Simulation summary

PBEsol+D3 gives an atomically thin sheet of monoclinic BiSb3S3Te3 (Cm, No. 8) (1 layer) a calculated smallest valence-to-conduction band gap at the same k-point of 0.620 eV.
PW91 gives orthorhombic WS2 (Pmn21, No. 31) a DOS within ~0.4 eV of EF of 0.296 states/eV per atom.